Calculated properties

## Cu₂ZnF₈ in P2₁/c
r2SCAN results
electron band mass: 1.80 mₑ